Simulation summary

SnGeO4 (space group Pc), Al substituting for Ge, 1 in 4 by r2SCAN (remark: doubtful) → substitution energy E_sub -0.82 eV
ordered Sn0.5Ge0.5S1.5Se0.5 (space group P1, triclinic), chlorine atom occupying a sulfur lattice site (site 1 of 3), 1 in 18 by PBEsol → substitution energy E_sub 0.11 eV